First-principles data

the bond scission of adsorbed MoO₂(C₂H₅)I that gives MoO₂(C₂H₄)I* and H* on molybdenum (110) was studied in rev-vdW-DF2, where its d(C–H) at the transition state for the bond being cleaved equals 1.48 Å, its magnitude of the TS imaginary frequency with the slab atoms held fixed equals 813 cm⁻¹, its net atomic Bader charges summed over the adsorbate in the transition state equals -2.58 e and its zero-point vibrational energy correction to the forward reaction barrier equals -0.17 eV.
decomposition of surface-bound CH into carbon and H adatoms on Ru(101̄1) was studied in rev-vdW-DF2, where its d(C–H) at the transition state for the bond being cleaved equals 1.47 Å, its magnitude of the TS imaginary frequency with the slab atoms held fixed equals 932 cm⁻¹, its net atomic Bader charges summed over the adsorbate in the transition state equals -0.74 e and its zero-point vibrational energy correction to the forward reaction barrier equals -0.16 eV.
Within rev-vdW-DF2, the reaction Rh(EtCp)(cod)* + O* → Rh(cyclo[C(CHCH3)CHCHCHCH])(cod)* + OH* on Rh(111) (cod: 1,5-cyclooctadiene) (remark: the barrier may be too low, as DFT didn't follow the whole path) is found to have a d(C–H) at the transition state for the bond being cleaved of 1.49 Å, a r(H···O) of the newly forming bond in the transition structure of 1.10 Å, a magnitude of the TS imaginary frequency with the slab atoms held fixed of 645 cm⁻¹, a net atomic Bader charges summed over the adsorbate in the transition state of -0.45 e and a zero-point vibrational energy correction to the forward reaction barrier of -0.16 eV.
Within rev-vdW-DF2, the reaction (MeCp)* → cyclo[C(CH2)CHCHCHCH]* + H* on Ir(111) is found to have a d(C–H) at the transition state for the bond being cleaved of 1.38 Å, a magnitude of the TS imaginary frequency with the slab atoms held fixed of 611 cm⁻¹, a net atomic Bader charges summed over the adsorbate in the transition state of -0.03 e and a zero-point vibrational energy correction to the forward reaction barrier of -0.14 eV.
Within rev-vdW-DF2, the conversion of adsorbed CH₃C(CH)O and adsorbed oxygen into adsorbed CH₃C(C)O and adsorbed OH on Co(0001) is found to have a d(C–H) at the transition state for the bond being cleaved of 1.49 Å, a r(H···O) of the newly forming bond in the transition structure of 1.23 Å, a magnitude of the TS imaginary frequency with the slab atoms held fixed of 1552 cm⁻¹, a net atomic Bader charges summed over the adsorbate in the transition state of -1.64 e and a zero-point vibrational energy correction to the forward reaction barrier of -0.14 eV.